{"formula": "Ir2Si", "sg": "Pnma", "case": "(210) surface", "xc": "LDA", "electron work function [eV]": 5.3}
{"formula": "LaSnBi", "sg": "Cmcm", "case": "(111) surface", "xc": "r2SCAN+rVV10", "electron work function [eV]": 3.8}
{"formula": "eta-Mo4O11", "case": "(101) surface plane", "xc": "r2SCAN", "electron work function [eV]": 5.9}
{"formula": "monoclinic Zr5N2", "sg": "C2/c, No. 15", "case": "(31-1) surface plane", "xc": "PBEsol", "electron work function [eV]": 3.1}